Calculated properties

Crystal, Symmetry, Functional, Remark, Enthalpy of mixing ΔH_mix from the P42/mnm end members SnO2 and ZrO2 [meV/atom]
ZrSnO4, I41md, r²SCAN+rVV10, doubtful: it includes the strain energy of another functional's geometry, 36.24